Simulation summary

Crystal; System; Method; Remark; Result
CoSi₂(111) terminating in a Si-Co-Si sandwich layer, without adsorbates; aniline adsorbed, 1.10 nm² of surface per supercell; transition-state theory on optB88-vdW//r2SCAN+rVV10; not checked against measurements; "Arrhenius activation energy of molecular desorption at 250 °C 0.95 eV; log10 k_des (k_des in s⁻¹) for desorption of the intact molecule at 150 °C 6.5; log10 k_des (k_des in s⁻¹) for desorption of the intact molecule at 250 °C 8.7; log10 k_des (k_des in s⁻¹) for desorption of the intact molecule at 350 °C 10.2; log10 k_des (k_des in s⁻¹) for desorption of the intact molecule at 450 °C 11.2"
clean (100)-oriented TiN surface; "reaction C2H6ClSi* → CH3* + CH3ClSi* at a full inhibitor layer of dichlorodimethylsilane (bound by SiMe2Cl2 → SiC2H6Cl* + Cl*; 1.7 per nm²), 1.78 nm² of surface per supercell"; transition-state theory on optB88-vdW//r2SCAN+rVV10; "r2SCAN+rVV10 missed its lab check on layers' densities and losses; the products may lie far above their lowest places; with estimated vibrations"; log kb (base 10, backward reaction, s⁻¹) at 250 °C 8.8